formula  space group  system  functional  remark  result  experimental value
BiIn$_2$IrO$_8$ (010) surface  Cmmm  10.4 Å film  r2SCAN+rVV10  not the ground state  largest on-site spin moment 0.905 Bohr magnetons  -
PbCO$_2$Cl (110) surface  C2/m  4.1 Å film  PBEsol  -  calculated E$_{gap}$ 3.02 eV  -
rutile MgF$_2$  -  O$_{F}$, 3.12% O  HISS  -  calculated largest energy gap near the Fermi level 6.059 eV; calculated E$_{LUMO}$ − E$_{HOMO}$ 6.059 eV; total magnetization of the cell 1 Bohr magnetons; largest on-site spin moment 0.813 Bohr magnetons  undoped MgF2 (P42/mnm): band gap 12.0 eV
FeTiSi (010) surface  Pnma  5.8 Å film  HSE06  doubtful: it includes the strain energy of another functional's geometry  surface energy per unit area 3.14 J/m^2  -